Simulation summary

When Gd3CuO6 [P-1] is calculated with r2SCAN, with a whole hole, the cross-section at the first peak of the O K edge with a whole hole is 0.400 Mb, the first peak of the O K edge with a whole hole is 528.3 eV, the first inflection of the O K edge with a whole hole is 527.9 eV and the tallest peak of the O K edge with a whole hole is 536.8 eV. We ran r2SCAN, with a whole hole on CuNbO₃F [P1̄] and found that its cross-section at the first peak of the O K edge with a whole hole is 0.901 Mb, its first peak of the O K edge with a whole hole is 531.06 eV, its first inflection of the O K edge with a whole hole is 530.4 eV and its tallest peak of the O K edge with a whole hole is 534.8 eV. When spinel zinc ferrite is calculated with r2SCAN, with a whole hole, the cross-section at the first peak of the O K edge with a whole hole is 0.374 Mb, the first peak of the O K edge with a whole hole is 529.9 eV, the first inflection of the O K edge with a whole hole is 529.4 eV and the tallest peak of the O K edge with a whole hole is 540.3 eV. When BaY2NiO5 [Immm] is calculated with r2SCAN, with a whole hole, the cross-section at the first peak of the O K edge with a whole hole is 1.195 Mb, the first peak of the O K edge with a whole hole is 534.99 eV, the first inflection of the O K edge with a whole hole is 530.4 eV and the tallest peak of the O K edge with a whole hole is 535.0 eV. When CuMnVO4 [Cmcm] is calculated with r2SCAN, with a whole hole, the cross-section at the first peak of the O K edge with a whole hole is 0.706 Mb, the first peak of the O K edge with a whole hole is 530.96 eV, the first inflection of the O K edge with a whole hole is 530.4 eV and the tallest peak of the O K edge with a whole hole is 532.9 eV. When monoclinic cupric oxide [C2/c] is calculated with r2SCAN, with a whole hole, the cross-section at the first peak of the O K edge with a whole hole is 0.892 Mb, the first peak of the O K edge with a whole hole is 529.97 eV, the first inflection of the O K edge with a whole hole is 529.5 eV and the tallest peak of the O K edge with a whole hole is 534.0 eV. When CaCrP₂O₇ [P1̄] is calculated with r2SCAN, with a whole hole, the cross-section at the first peak of the O K edge with a whole hole is 1.550 Mb, the first peak of the O K edge with a whole hole is 536.89 eV, the first inflection of the O K edge with a whole hole is 534.3 eV and the tallest peak of the O K edge with a whole hole is 536.9 eV. When NH4Cu4(PO3F)4Cl [P4/nmm] is calculated with r2SCAN, with a whole hole, the cross-section at the first peak of the O K edge with a whole hole is 0.162 Mb, the first peak of the O K edge with a whole hole is 530.78 eV, the first inflection of the O K edge with a whole hole is 530.4 eV and the tallest peak of the O K edge with a whole hole is 537.6 eV. We ran r2SCAN, with a whole hole on YFeO3 [R-3c] and found that its cross-section at the first peak of the O K edge with a whole hole is 1.177 Mb, its first peak of the O K edge with a whole hole is 533.7 eV, its first inflection of the O K edge with a whole hole is 529.7 eV and its tallest peak of the O K edge with a whole hole is 533.7 eV. When trirutile-type nickel antimonate is calculated with r2SCAN, with a whole hole, the cross-section at the first peak of the O K edge with a whole hole is 1.004 Mb, the first peak of the O K edge with a whole hole is 532.02 eV, the first inflection of the O K edge with a whole hole is 531.4 eV and the tallest peak of the O K edge with a whole hole is 540.7 eV. When KCu2H3P2O8F2 [C2/m] is calculated with r2SCAN, with a whole hole, the cross-section at the first peak of the O K edge with a whole hole is 0.164 Mb, the first peak of the O K edge with a whole hole is 530.99 eV, the first inflection of the O K edge with a whole hole is 530.6 eV and the tallest peak of the O K edge with a whole hole is 536.8 eV.